[r²SCAN] Mo2CrMn3 in R-3m, biaxially strained by +1% in the (0001) plane: electronic DOS in a window of about ±0.2 eV centered on the Fermi energy = 1.352 states/eV per atom, energy difference ΔE with respect to the unstrained lattice = 3.289 meV/atom, mean in-plane stress (negative in compression) = 4.240 GPa
[rVV10] 1T-manganese diselenide in P-3m1, biaxially strained by +0.75% in the (0001) plane: lowest Γ-point phonon frequency excluding acoustic modes (imaginary reported as negative) = 134.3 cm^-1
[vdW-DF2] Mg2HgPb in Fm-3m: volume = 26.2 Å³/atom
[AM05] WNb6Pd in I4/mmm: volume = 17.0 Å³/atom